Computed values

Q: What does r2SCAN give for Cu_i at the SiO2/Si(001) interface (abrupt interface model) (sheet concentration of 0.84×10¹⁴ atoms/cm²) (remark: a nearly equal site gives another shift; an idealized interface; this method failed its lab check)?
A: The segregation energy (from the interior of Si) is 0.09 eV.

Q: What does HSE06 give for F as an interstitial at the interface of TiN(001) on Si(001) (1.35×10¹⁴ per cm²) (remark: the contact is strongly strained; an idealized interface; the same calculation in r2SCAN failed its lab check)?
A: The segregation energy (from the interior of Si) is -2.59 eV, the segregation energy (from the interior of TiN) is -5.39 eV and the partition energy (inside TiN less inside Si) is 2.79 eV.

Task: estimate the r2SCAN result for Ge in place of Si at the interface of C54-TiSi2(311) on Si(111) (1.3×10¹⁴ per cm²) (remark: the contact is strongly strained; an idealized interface; this method failed its lab check).
Answer: segregation energy (from the interior of Si) -0.07 eV, segregation energy (from the interior of C54-TiSi2) -0.25 eV and partition energy (inside C54-TiSi2 less inside Si) 0.18 eV

Q: What does r2SCAN give for oxygen in an interstitial site at the interface of a NiSi2(111) film on Si(111) with type-B orientation (sheet concentration of 1.95×10¹⁴ atoms/cm²) (remark: an idealized interface; this method failed its lab check)?
A: The segregation energy (from the interior of Si) is 0.11 eV, the segregation energy (from the interior of NiSi2) is -1.40 eV, the partition energy (inside NiSi2 less inside Si) is 1.51 eV and the shift of the electron barrier (doped less clean) is -0.02 eV.